Calculated properties

Ag6Cu8NiPt (Pm), -1.2% biaxial strain in the (010) plane
functional: EAM (force field)
E(ε) − E(0): 2.244 meV/atom
⟨σ_∥⟩ (tension positive): -2.123 GPa

Sn2GeSi (Pmm2), +1% biaxial strain in the (001) plane
functional: DFT-LDA
E(ε) − E(0): 1.571 meV/atom
⟨σ_∥⟩ (tension positive): 0.917 GPa

HfMoSi (Pnma), +4.5% biaxial strain in the (001) plane
functional: SevenNet-l3i5 (machine-learned potential)
E(ε) − E(0): 38.74 meV/atom
⟨σ_∥⟩ (tension positive): 7.587 GPa

Bi2CaMg2 (P-3m1), -0.5% uniaxial strain along [1-100]
functional: GGA-PBEsol
E(ε) − E(0): 0.175 meV/atom
σ (uniaxial, tension positive): -0.294 GPa

ilmenite magnesium metastannate, -1.5% biaxial strain in the (0001) plane, other dimensions held
functional: SevenNet-0+D3(BJ) (machine-learned potential)
E(ε) − E(0): 6.403 meV/atom
⟨σ_∥⟩ (tension positive): -6.163 GPa

AuMn2Zn (P4/mmm), -0.75% uniaxial strain along [001]
functional: CHGNet 0.3.0 (machine-learned potential)
E(ε) − E(0): 0.150 meV/atom
σ (uniaxial, tension positive): -0.398 GPa

CaCdZn10 (P6/mmm), +1.2% uniaxial strain along [11-20]
functional: MACE-MPA-0 (machine-learned potential)
E(ε) − E(0): 0.335 meV/atom
σ (uniaxial, tension positive): 0.495 GPa

Ti2TaNbRu4 (P4/mmm), +2.4% biaxial strain in the (001) plane
functional: GGA-PBEsol
remark: doubtful
E(ε) − E(0): 13.25 meV/atom

KCu2TaSe4 (Ama2), +2% biaxial strain in the (010) plane
functional: GGA-PBEsol
E(ε) − E(0): 2.534 meV/atom

Ga3InP4 (R3m), +0.8% biaxial strain in the (11-20) plane
functional: GFN1-xTB (tight binding)
E(ε) − E(0): 1.307 meV/atom
⟨σ_∥⟩ (tension positive): 1.123 GPa

AlGa3N4 (P-43m), +2% biaxial strain in the (110) plane
functional: GFN1-xTB (tight binding)
E(ε) − E(0): 6.118 meV/atom
⟨σ_∥⟩ (tension positive): 3.707 GPa

CoPd (P3m1), -1.2% uniaxial strain along [0001]
functional: EAM (force field)
E(ε) − E(0): 1.170 meV/atom
σ (uniaxial, tension positive): -2.367 GPa